DFT results

At the r2SCAN level, a Ga atom (bonded to 4 O; 3.61 Å from the defect) at an O vacancy holding one H (charge +1; as H on metal; the missing O was bonded to 1 In, 1 Ga and 1 Zn; nearest metals Ga at 1.6 Å, Zn at 2.0 Å, In at 2.4 Å, Zn at 3.5 Å and Zn at 3.7 Å) in a-In–Ga–Zn–O with cation ratio In:Ga:Zn = 2:1:2 (remark: such values missed their lab check; a learned potential made the glass) shows a quadrupole interaction constant C_Q of the ⁷¹Ga nucleus of -20.4 MHz and an EFG asymmetry parameter η of 0.14.